At the ωB97M-V//ωB97X-D3(BJ) level, the gas-phase abstraction dicarbonyl(ethylcyclopentadienyl)rhodium + OH → Rh(cyclo[C(CHCH3)CHCHCHCH])(CO)2 + H2O shows a Eckart tunneling factor at the highest transition state (100 °C) of 1, a Eckart tunneling factor at the highest transition state (200 °C) of 1, a Eckart tunneling factor at the highest transition state (300 °C) of 1 and a Eckart tunneling factor at the highest transition state (400 °C) of 1.